DFT results

r2SCAN+U predicts that Ni4 O5 Zn1 [C2/m] has a vibrational Helmholtz energy A_vib at 50 K of 58 meV atom⁻¹, a vibrational Helmholtz energy A_vib at 100 K of 57 meV atom⁻¹, a vibrational Helmholtz energy A_vib at 200 K of 49 meV atom⁻¹, a vibrational Helmholtz energy A_vib at 298 K of 33 meV atom⁻¹, a vibrational Helmholtz energy A_vib at 600 K of -54 meV atom⁻¹ and a vibrational Helmholtz energy A_vib at 1000 K of -227 meV atom⁻¹.

r²SCAN gives Br2 Cu2 O5 Te2 [P-4] a vibrational Helmholtz energy A_vib at 50 K of 51 meV atom⁻¹, a vibrational Helmholtz energy A_vib at 100 K of 47 meV atom⁻¹, a vibrational Helmholtz energy A_vib at 200 K of 30 meV atom⁻¹, a vibrational Helmholtz energy A_vib at 298 K of 5 meV atom⁻¹, a vibrational Helmholtz energy A_vib at 600 K of -112 meV atom⁻¹ and a vibrational Helmholtz energy A_vib at 1000 K of -323 meV atom⁻¹.

r2SCAN+rVV10 predicts that BaMnSe2 [P21/c] has a vibrational Helmholtz energy A_vib at 50 K of 22 meV atom⁻¹, a vibrational Helmholtz energy A_vib at 100 K of 16 meV atom⁻¹, a vibrational Helmholtz energy A_vib at 200 K of -10 meV atom⁻¹, a vibrational Helmholtz energy A_vib at 298 K of -47 meV atom⁻¹, a vibrational Helmholtz energy A_vib at 600 K of -206 meV atom⁻¹ and a vibrational Helmholtz energy A_vib at 1000 K of -476 meV atom⁻¹.

r²SCAN predicts that La2 N1 P1 [P2/c] has a vibrational Helmholtz energy A_vib at 50 K of 36 meV atom⁻¹, a vibrational Helmholtz energy A_vib at 100 K of 32 meV atom⁻¹, a vibrational Helmholtz energy A_vib at 200 K of 15 meV atom⁻¹, a vibrational Helmholtz energy A_vib at 298 K of -13 meV atom⁻¹, a vibrational Helmholtz energy A_vib at 600 K of -141 meV atom⁻¹ and a vibrational Helmholtz energy A_vib at 1000 K of -369 meV atom⁻¹.

r2SCAN+U+rVV10 predicts that F8 O1 W2 [P1] has a vibrational Helmholtz energy A_vib at 50 K of 58 meV atom⁻¹, a vibrational Helmholtz energy A_vib at 100 K of 55 meV atom⁻¹, a vibrational Helmholtz energy A_vib at 200 K of 41 meV atom⁻¹, a vibrational Helmholtz energy A_vib at 298 K of 18 meV atom⁻¹, a vibrational Helmholtz energy A_vib at 600 K of -88 meV atom⁻¹ and a vibrational Helmholtz energy A_vib at 1000 K of -284 meV atom⁻¹.

r2SCAN+U gives Gd3 Mo1 O7 [P2_12_12_1] a vibrational Helmholtz energy A_vib at 50 K of 59 meV atom⁻¹, a vibrational Helmholtz energy A_vib at 100 K of 57 meV atom⁻¹, a vibrational Helmholtz energy A_vib at 200 K of 46 meV atom⁻¹, a vibrational Helmholtz energy A_vib at 298 K of 26 meV atom⁻¹, a vibrational Helmholtz energy A_vib at 600 K of -70 meV atom⁻¹ and a vibrational Helmholtz energy A_vib at 1000 K of -254 meV atom⁻¹.

r2SCAN+rVV10 predicts that InSnSe [P-3m1] has a vibrational Helmholtz energy A_vib at 50 K of 21 meV atom⁻¹, a vibrational Helmholtz energy A_vib at 100 K of 13 meV atom⁻¹, a vibrational Helmholtz energy A_vib at 200 K of -16 meV atom⁻¹, a vibrational Helmholtz energy A_vib at 298 K of -56 meV atom⁻¹, a vibrational Helmholtz energy A_vib at 600 K of -223 meV atom⁻¹ and a vibrational Helmholtz energy A_vib at 1000 K of -505 meV atom⁻¹.

r²SCAN predicts that Dy2Ru2O7 [Fd-3m] has a vibrational Helmholtz energy A_vib at 50 K of 65 meV atom⁻¹, a vibrational Helmholtz energy A_vib at 100 K of 63 meV atom⁻¹, a vibrational Helmholtz energy A_vib at 200 K of 54 meV atom⁻¹, a vibrational Helmholtz energy A_vib at 298 K of 37 meV atom⁻¹, a vibrational Helmholtz energy A_vib at 600 K of -51 meV atom⁻¹ and a vibrational Helmholtz energy A_vib at 1000 K of -223 meV atom⁻¹.

r2SCAN+rVV10 gives Nb2Te3 [C2/m] a vibrational Helmholtz energy A_vib at 50 K of 25 meV atom⁻¹, a vibrational Helmholtz energy A_vib at 100 K of 21 meV atom⁻¹, a vibrational Helmholtz energy A_vib at 200 K of -2 meV atom⁻¹, a vibrational Helmholtz energy A_vib at 298 K of -36 meV atom⁻¹, a vibrational Helmholtz energy A_vib at 600 K of -183 meV atom⁻¹ and a vibrational Helmholtz energy A_vib at 1000 K of -438 meV atom⁻¹.

r2SCAN+rVV10 predicts that Ba3 Bi2 [P-3m1] has a vibrational Helmholtz energy A_vib at 50 K of 10 meV atom⁻¹, a vibrational Helmholtz energy A_vib at 100 K of -2 meV atom⁻¹, a vibrational Helmholtz energy A_vib at 200 K of -41 meV atom⁻¹, a vibrational Helmholtz energy A_vib at 298 K of -93 meV atom⁻¹, a vibrational Helmholtz energy A_vib at 600 K of -296 meV atom⁻¹ and a vibrational Helmholtz energy A_vib at 1000 K of -625 meV atom⁻¹.

r²SCAN predicts that Ga1 Sn3 Zr5 [P6_3/mcm] has a vibrational Helmholtz energy A_vib at 50 K of 28 meV atom⁻¹, a vibrational Helmholtz energy A_vib at 100 K of 24 meV atom⁻¹, a vibrational Helmholtz energy A_vib at 200 K of 4 meV atom⁻¹, a vibrational Helmholtz energy A_vib at 298 K of -28 meV atom⁻¹, a vibrational Helmholtz energy A_vib at 600 K of -167 meV atom⁻¹ and a vibrational Helmholtz energy A_vib at 1000 K of -411 meV atom⁻¹.

r²SCAN predicts that Al1 Cr3 Mn2 Se8 [R-3m] has a vibrational Helmholtz energy A_vib at 50 K of 33 meV atom⁻¹, a vibrational Helmholtz energy A_vib at 100 K of 30 meV atom⁻¹, a vibrational Helmholtz energy A_vib at 200 K of 12 meV atom⁻¹, a vibrational Helmholtz energy A_vib at 298 K of -16 meV atom⁻¹, a vibrational Helmholtz energy A_vib at 600 K of -145 meV atom⁻¹ and a vibrational Helmholtz energy A_vib at 1000 K of -375 meV atom⁻¹.

r2SCAN+U gives CoSc2IrO8 [Cmmm] a vibrational Helmholtz energy A_vib at 50 K of 67 meV atom⁻¹, a vibrational Helmholtz energy A_vib at 100 K of 66 meV atom⁻¹, a vibrational Helmholtz energy A_vib at 200 K of 58 meV atom⁻¹, a vibrational Helmholtz energy A_vib at 298 K of 43 meV atom⁻¹, a vibrational Helmholtz energy A_vib at 600 K of -39 meV atom⁻¹ and a vibrational Helmholtz energy A_vib at 1000 K of -203 meV atom⁻¹.

r²SCAN predicts that Ga4 Mn1 [Im-3m] has a vibrational Helmholtz energy A_vib at 50 K of 31 meV atom⁻¹, a vibrational Helmholtz energy A_vib at 100 K of 27 meV atom⁻¹, a vibrational Helmholtz energy A_vib at 200 K of 8 meV atom⁻¹, a vibrational Helmholtz energy A_vib at 298 K of -22 meV atom⁻¹, a vibrational Helmholtz energy A_vib at 600 K of -158 meV atom⁻¹ and a vibrational Helmholtz energy A_vib at 1000 K of -397 meV atom⁻¹.

r²SCAN predicts that PKU-5 (Al4B6O15) has a vibrational Helmholtz energy A_vib at 50 K of 118 meV atom⁻¹, a vibrational Helmholtz energy A_vib at 100 K of 118 meV atom⁻¹, a vibrational Helmholtz energy A_vib at 200 K of 114 meV atom⁻¹, a vibrational Helmholtz energy A_vib at 298 K of 107 meV atom⁻¹, a vibrational Helmholtz energy A_vib at 600 K of 56 meV atom⁻¹ and a vibrational Helmholtz energy A_vib at 1000 K of -59 meV atom⁻¹.

r2SCAN+U gives NiMnTi2O6 [R3] a vibrational Helmholtz energy A_vib at 50 K of 69 meV atom⁻¹, a vibrational Helmholtz energy A_vib at 100 K of 68 meV atom⁻¹, a vibrational Helmholtz energy A_vib at 200 K of 61 meV atom⁻¹, a vibrational Helmholtz energy A_vib at 298 K of 47 meV atom⁻¹, a vibrational Helmholtz energy A_vib at 600 K of -32 meV atom⁻¹ and a vibrational Helmholtz energy A_vib at 1000 K of -193 meV atom⁻¹.